We ran GGA-PBEsol on Zn<sub>2</sub>CdMgTe<sub>4</sub> (Pm, No. 6) and found that its average nearest-neighbor distance at the 4-coordinate Te site is 2.718 Å.
When a sheet of Cu2TeS4 is calculated with GGA-PBEsol (remark: doubtful), the average nearest-neighbor distance at the 4-coordinate Te site is 2.327 Å.
When ordered Mg<sub>0.5</sub>Zn<sub>0.5</sub>Te (Cm, No. 8) is calculated with GGA-PBEsol, the average nearest-neighbor distance at the 4-coordinate Te site is 2.712 Å.
When SnCu<sub>2</sub>Te<sub>3</sub> (Cc, No. 9) is calculated with GGA-PBE, the average nearest-neighbor distance at the 4-coordinate Te site is 2.689 Å.
We ran GGA-PBEsol on MgH<sub>2</sub>TeO<sub>5</sub> (C2/c, No. 15) and found that its average nearest-neighbor distance at the 4-coordinate Te site is 1.827 Å.
When Cd2MnZnTe4 (Cm) is calculated with GGA-PBE, the average nearest-neighbor distance at the 4-coordinate Te site is 2.791 Å.